monoclinic AuFeRb2F6 (C2/m, no. 12) / r2SCAN+U / theoretical lowest direct bandgap 2.22 eV